DFT results

Compound & Symmetry & Case & Method & E_ads of OH (HSE06) [eV] \\
\hline
LuAu3O6 & #164 & (0001) surface, slab: large & the study of adsorption in HSE06 (starting from r²SCAN's structures) & 2.45 \\
BiO2 & #15 & (11-1) surface, slab: large & the study of adsorption in HSE06 (starting from r²SCAN's structures) & 1.30 \\
BiFeO3 & Pcca & (101) surface, slab: large & the study of adsorption in HSE06 (starting from r²SCAN's structures) & 1.41 \\
ZnNi3O4 & I4/mmm & (100) surface, slab: large & the study of adsorption in HSE06 (starting from r²SCAN's structures) & 1.96 \\